Cd4Hg2SeSTe4 (C2) by PBEsol -> mixing enthalpy with respect to Imm2 Cd2HgSTe2 and Imm2 Cd2HgSeTe2 -0.227 meV atom⁻¹